* HfCr2SiC4 in P3m1: DFT (PBEsol) formation energy 0.21 eV/atom
* NaBeN in Cmce: DFT (PBEsol) formation energy -0.67 eV/atom